First-principles data

When fcc yttrium(II) hydride is calculated with the relaxation of a second structure type (r2SCAN), the computed rutile-phase KS band gap Eg^KS is 0.00 eV.